Si, F–O complex ($\mathrm{F_{i}}$–$\mathrm{O_{i}}$), net spin 1 μB at charge 0 and 0 μB at charge -1, in a metastable form at charge 0; HSE06 (remark: one charge is never the lowest (negative U); such barriers missed their lab check, and real ones can be far lower); classical barrier for electron capture at charge state 0 (configuration-coordinate diagram): 0.12 eV
α-Al$_{2}$O$_{3}$ (R-3c), Ca–H complex ($\mathrm{Ca_{Al}}$–$\mathrm{H_{i}}$), charge -1, spin 1/2, about C1 symmetry, nucleus: O with 3 Al at 1.84 to 1.92 Å, 1 H at 2.00 Å and 1 Ca at 2.29 Å, 2.0 Å from the atom with the most spin; HSE06 (remark: this charge is never the stable one); isotropic ¹⁷O hyperfine constant A$_{iso}$: -51.5 MHz; anisotropic ¹⁷O hyperfine coupling constant b (A∥ = a + 2b): -13.6 MHz; nuclear quadrupole coupling constant of ¹⁷O: 3.28 MHz; EFG asymmetry parameter η: 0.63; spin density integrated over the atom's Voronoi cell: 0.074 electrons; spin-up minus spin-down s occupation in the atom's PAW sphere: 0.006 electrons
IrSi (Pnma), P trapped at a vacancy of Ir, P next to 5 Ir, one Si atom moved from its own site to a site of Ir; r2SCAN; QTAIM atomic charge q(P): 0.22 e; P Bader volume: 12.5 Å3
gaseous NbI2, name: niobium diiodide; G0W0@ωB97X-D3(BJ)//ωB97X-D3(BJ) (remark: not checked against measurements); binding energy of the occupied level numbered 7 from the HOMO, degenerate sets counted once: 12.2 eV; binding energy of the occupied level numbered 8 from the HOMO, degenerate sets counted once: 20.8 eV
Zn on Hf's site near the interface of amorphous HfO2 on amorphous In3GaZn2O8, 5.8 Å into the amorphous HfO2 from interface 2, at a site bonded to 6 O; r2SCAN (remark: one site in one model; a metastable level in HSE06; involves a charge at which the stack's own anions bond to each other; the same calculation in HSE06 missed its lab check); (0/-1) charge transition level above the VBM of amorphous In$_{3}$GaZn$_{2}$O$_{8}$: 0.34 eV
O interstitial near the amorphous HfO$_{2}$/amorphous SiO$_{2}$ interface, 4.0 Å into the amorphous SiO2 from interface 1, bonded to 2 O at charge +2, bonded to 3 Hf at charge -2, Fermi level at the VBM of amorphous HfO2, against O2 molecules; HSE06 (remark: one site in one model; its depth differs with its charge; not checked against measurements); formation energy (q = +2): -0.47 eV; formation energy (q = +1): 0.35 eV
amorphous InGaZnO$_{4}$ with a low mass density of 5.53 g cm⁻³, Ga atom (bonded to 4 O; 3.05 Å from the defect) at an O vacancy with one H 4.3 Å away (charge +1; as H on metal; the missing O was bonded to 3 Ga and 1 Zn; the metals nearest to the vacant site are Ga at 2.1 Å, Zn at 2.2 Å, Ga at 2.4 Å, Ga at 2.5 Å and Ga at 3.1 Å); HSE06 on r²SCAN geometries (remark: such values missed their lab check; a learned potential made the glass; the structure isn't a minimum in HSE06); ⁷¹Ga quadrupole coupling C_Q (eQV_zz/h): 15.0 MHz
second intermediate on the aqueous F⁻ pathway for breaking the Si-Si bond of the Si(SiH$_{3}$)(OH)$_{2}$-SiH$_{3}$ silicon cluster, 6 further explicit waters, etchant at 1 mol/L, associative path; at this point: with the bond broken and a new group on the center; ωB97M-V/SMD//B3LYP-D4; q$_{IAO}$(central Si): 1.56 e; q$_{IAO}$(leaving Si): -0.26 e; WBI(Si–F, new bond): 0.57
alpha-As$_{2}$Se$_{3}$, Li dopant on an As site (LiAs), on the 4e site with 3 Se neighbours at a mean 2.42 Å; HSE06; ε(+2/0) − E$_{v}$: 0.54 eV; E$_{c}$ − ε(+2/0): 1.50 eV; ε(0/−2) − E$_{v}$: 1.23 eV; E$_{c}$ − ε(0/−2): 0.80 eV
B at the Σ13 symmetric tilt grain boundary of bcc W with boundary plane (431) and tilt axis [-111], one solute atom per 1.02 nm²; PBEsol (remark: the same calculation in r2SCAN missed its lab check); min E$_{seg}$ vs. interstitial solute in bulk W (E$_{seg}$ < 0: segregation favored): -3.23 eV
Si-Si back-bond oxidation of edge SiH(OH)-Si on an H-saturated Si10 cluster mimicking a (100) silicon face, by H$_{2}$O$_{2}$ and NH$_{3}$ in water, 3 further explicit waters, etchant at 1 mol/L, its parts already together, multistep oxidation; PBE0-D3(BJ)/SMD//B3LYP-D4 (remark: this method missed its lab check; the change with temperature is unreliable); log10 of the per-bond transition state theory rate in s⁻¹ at 80 °C with 1 M preformed etchant complex: 4.0
bare (100) surface of TiC, ordered monolayer of the thiol C6H6S (R-SH → RS* + ½ H2, R = phenyl); r²SCAN+rVV10 on rev-vdW-DF2 geometries (remark: this kind of calculation missed its lab check); most stable coverage by energy per molecule (among 3.06, 3.57 and 4.29): 3.06 molecules/nm²